ordered W0.6Mo0.4F3 (R-3m) / r2SCAN+U / crystal density 4.87 g/cm3 / formation energy with respect to competing phases 29 meV/atom
Co3CrO8H4 (P212121) / r2SCAN+rVV10 / crystal density 5.41 g/cm3 / formation energy with respect to competing phases 44 meV/atom / cohesive energy 4.60 eV per atom